[r²SCAN+rVV10] C₇H₇KO₆S (No. 2): energy offset between the first and second valence bands = 0.13 eV
[r²SCAN+rVV10] ordered Cs₀.₄Rb₀.₆Br (No. 12): energy offset between the first and second valence bands = 0.00 eV
[r²SCAN+rVV10] Ca₃BrCl₅ (No. 65): energy offset between the first and second valence bands = 0.05 eV
[DFT (r2SCAN)] SrB₂O₄ (No. 66): energy offset between the first and second valence bands = 0.02 eV
[r²SCAN+rVV10] C₁₀H₉NO₆ (No. 2): energy offset between the first and second valence bands = 0.00 eV
[r²SCAN+rVV10] C10H12AgN7O3 (P-1): energy offset between the first and second valence bands = 0.07 eV
[r²SCAN+rVV10] C₁₄H₁₄Cl₂N₄Zn (No. 4): energy offset between the first and second valence bands = 0.00 eV
[DFT (r2SCAN)] NaPaF6 (Fm-3m): energy offset between the first and second valence bands = 0.00 eV
[DFT (r2SCAN)] Rb₂SnH₄ (No. 11): energy offset between the first and second valence bands = 0.00 eV
[r²SCAN+rVV10] Ba₂GaAsO (No. 11): energy offset between the first and second valence bands = 0.63 eV
[DFT (r2SCAN)] Rb₃TaH₈ (No. 15): energy offset between the first and second valence bands = 0.00 eV
[DFT (r2SCAN)] NaTlCd₂O₄ (No. 139): energy offset between the first and second valence bands = 0.12 eV
[DFT (r2SCAN)] elpasolite Rb2KScF6 (Fm-3m): energy offset between the first and second valence bands = 0.00 eV
[r²SCAN+rVV10] Sr₂Ca₂Bi₂O (No. 139): energy offset between the first and second valence bands = 0.00 eV
[r²SCAN+rVV10] SrY₂S₄ (No. 63): energy offset between the first and second valence bands = 0.02 eV
[DFT (r2SCAN)] AgBi₃O₆ (No. 14): energy offset between the first and second valence bands = 0.00 eV
[r²SCAN+rVV10] ordered Sr₀.₂Ca₀.₈Te (No. 139): energy offset between the first and second valence bands = 0.00 eV
[DFT (r2SCAN)] yavapaiite-type BaTi(PO₄)₂: energy offset between the first and second valence bands = 0.06 eV
[DFT (r2SCAN)] K₃SbBr₂F₆ (No. 12): energy offset between the first and second valence bands = 0.27 eV
[DFT (r2SCAN)] Rb2K2V2O7 (C2/m): energy offset between the first and second valence bands = 0.07 eV
[DFT (r2SCAN)] Cs₃TiF₇ (No. 127): energy offset between the first and second valence bands = 0.00 eV
[DFT (r2SCAN)] Ca₃GaN₃ (No. 14): energy offset between the first and second valence bands = 0.00 eV
[r²SCAN+rVV10] Cs2LiAlBr6 (Fm-3m): energy offset between the first and second valence bands = 0.00 eV
[DFT (r2SCAN)] Li2HgS2 (C2/m): energy offset between the first and second valence bands = 0.04 eV